DFT results

Formula  Space group  Case  Theory  Result
GeSb4Se7  P-3m1  +3% shear strain between [1-100] and [0001]  r²SCAN+rVV10  mean distance to the nearest neighbour 2.797 Å; shortest distance from Sb to its first shell of neighbours 2.774 Å; longest distance from Sb to its first shell of neighbours 3.000 Å
CoAsS  Pmn21  +3.6% shear strain between [010] and [001]  DFT-r2SCAN  mean distance to the nearest neighbour 2.264 Å; shortest distance from S to its first shell of neighbours 2.220 Å; longest distance from S to its first shell of neighbours 2.347 Å
Ba2InO3F  #129  +2% biaxial strain in the (001) plane, other dimensions held  DFT-r2SCAN  mean distance to the nearest neighbour 2.354 Å; shortest distance from F to its first shell of neighbours 2.660 Å; longest distance from F to its first shell of neighbours 3.155 Å
ordered Cs1.5Rb0.5Se  #115  on the lattice of Cs3RbTe2  DFT-r2SCAN  mean distance to the nearest neighbour 3.832 Å; mean distance from the Se site to its 8 nearest neighbours 3.841 Å
Ga2Al2N3P  P3m1  on the lattice of In2Al2N3P  DFT-r2SCAN  mean distance to the nearest neighbour 2.057 Å; mean distance from the Ga site to its first shell of neighbours 2.168 Å
Hg2Zn3SeTe4  #160  on the lattice of Cd2Zn3SeTe4  DFT-r2SCAN  mean distance to the nearest neighbour 2.648 Å; mean distance from the Hg site to its 4 nearest neighbours 2.734 Å
La2CoGe  #160  on the lattice of La2CoSi  DFT-r2SCAN  mean distance to the nearest neighbour 2.685 Å; mean distance from the Ge site to its 3 nearest neighbours 2.361 Å
NbP (niobium monophosphide)  #62  on the lattice of WP  DFT-PBEsol  mean distance to the nearest neighbour 2.426 Å; mean distance from the Nb site to its 6 nearest neighbours 2.489 Å
1T-molybdenum(IV) telluride  -  on the lattice of VTe2  rVV10  mean distance to the nearest neighbour 2.789 Å; mean distance from the Mo site to its 6 nearest neighbours 2.789 Å
zinc-blende boron monophosphide  -  +3% shear strain between [110] and [001]  DFT-HSE06  mean distance to the nearest neighbour 1.941 Å; shortest distance from B to its first shell of neighbours 1.941 Å; longest distance from B to its first shell of neighbours 1.978 Å
ordered In0.75Al0.25As  #160  +2.4% uniaxial strain along [11-20], other dimensions held  DFT-r2SCAN  mean distance to the nearest neighbour 2.580 Å; shortest distance from In to its first shell of neighbours 2.631 Å; longest distance from In to its first shell of neighbours 2.668 Å
ordered Cd0.5Zn0.5S  #122  on the lattice of MgZnS2  DFT-r2SCAN  mean distance to the nearest neighbour 2.348 Å; mean distance from the Cd site to its 4 nearest neighbours 2.496 Å
MgLu3O  Pm-3m  on the lattice of MgLa3O  DFT-r2SCAN  mean distance to the nearest neighbour 2.774 Å; mean distance from the Lu site to its 2 nearest neighbours 2.562 Å
ZrNbTi2N4  Pmm2  on the lattice of ZrNbW2N4  DFT-r2SCAN  mean distance to the nearest neighbour 2.189 Å; mean distance from the Ti site to its 6 nearest neighbours 2.189 Å
Na2ZnGeSeS3  #8  on the lattice of Na2ZnSnSeS3  DFT-r2SCAN  mean distance to the nearest neighbour 2.420 Å; mean distance from the Ge site to its 4 nearest neighbours 2.289 Å
Ba2RuRhGe2  #115  +1% uniaxial strain along [100], other dimensions held  DFT-PBEsol  mean distance to the nearest neighbour 2.750 Å; shortest distance from Ru to its first shell of neighbours 2.466 Å; longest distance from Ru to its first shell of neighbours 2.478 Å
K2NiF4-type distrontium titanate  -  +1.5% shear strain between [100] and [001]  DFT-r2SCAN  mean distance to the nearest neighbour 2.109 Å; shortest distance from Ti to its first shell of neighbours 1.944 Å; longest distance from Ti to its first shell of neighbours 1.987 Å
NiCu4  #87  on the lattice of PdCu4  DFT-r2SCAN  mean distance to the nearest neighbour 2.568 Å; mean distance from the Ni site to its 12 nearest neighbours 2.580 Å
CaO (calcia)  #194  +1.5% biaxial strain in the (0001) plane, other dimensions held  DFT-r2SCAN  mean distance to the nearest neighbour 2.421 Å; shortest distance from Ca to its first shell of neighbours 2.421 Å; longest distance from Ca to its first shell of neighbours 2.421 Å
LaCuGa2  #166  on the lattice of LaAuGa2  DFT-r2SCAN  mean distance to the nearest neighbour 2.761 Å; mean distance from the Cu site to its 6 nearest neighbours 2.607 Å
Mg2CoSn  #194  +2% uniaxial strain along [11-20], other dimensions held  DFT-r2SCAN  mean distance to the nearest neighbour 2.686 Å; shortest distance from Co to its first shell of neighbours 2.546 Å; longest distance from Co to its first shell of neighbours 2.991 Å
Cu5Au  C2/m  on the lattice of Cu5In  DFT-PBEsol  mean distance to the nearest neighbour 2.587 Å; mean distance from the Au site to its 12 nearest neighbours 2.643 Å
BaMg3  #194  on the lattice of CaMg3  DFT-r2SCAN  mean distance to the nearest neighbour 3.207 Å; mean distance from the Ba site to its 12 nearest neighbours 3.410 Å
CuAu2InSb2  #115  on the lattice of AgAu2InSb2  DFT-r2SCAN  mean distance to the nearest neighbour 2.835 Å; mean distance from the Cu site to its 4 nearest neighbours 2.796 Å
GaBNAs  #187  +1% biaxial strain in the (0001) plane, other dimensions held  r²SCAN+D3(BJ)  mean distance to the nearest neighbour 1.910 Å; shortest distance from B to its first shell of neighbours 1.910 Å; longest distance from B to its first shell of neighbours 1.910 Å
BaBiO2Br  #107  on the lattice of BaBiO2I  DFT-r2SCAN  mean distance to the nearest neighbour 2.574 Å; mean distance from the Br site to its 20 nearest neighbours 4.005 Å
Co2AgAl  #156  +2% uniaxial strain along [1-100], other dimensions held  DFT-r2SCAN  mean distance to the nearest neighbour 2.520 Å; shortest distance from Ag to its first shell of neighbours 2.711 Å; longest distance from Ag to its first shell of neighbours 2.816 Å
Ni4NbWAl6  C2/m  on the lattice of Ti4NbWAl6  DFT-r2SCAN  mean distance to the nearest neighbour 2.749 Å; mean distance from the Ni site to its 12 nearest neighbours 2.814 Å
V3Al  #123  -2.4% biaxial strain in the (100) plane, other dimensions held  DFT-r2SCAN  mean distance to the nearest neighbour 2.543 Å; shortest distance from Al to its first shell of neighbours 2.643 Å; longest distance from Al to its first shell of neighbours 3.067 Å
MgGeAs2O8  #12  on the lattice of MgGeP2O8  DFT-r2SCAN  mean distance to the nearest neighbour 1.706 Å; mean distance from the As site to its 4 nearest neighbours 1.678 Å
tialite (aluminium titanate)  -  +2% uniaxial strain along [001], other dimensions held  DFT-r2SCAN  mean distance to the nearest neighbour 1.853 Å; shortest distance from Ti to its first shell of neighbours 1.838 Å; longest distance from Ti to its first shell of neighbours 2.181 Å
Ca2Au2AsP  #156  +1.8% shear strain between [0001] and [11-20]  DFT-PBEsol  mean distance to the nearest neighbour 2.696 Å; shortest distance from Ca to its first shell of neighbours 3.105 Å; longest distance from Ca to its first shell of neighbours 3.244 Å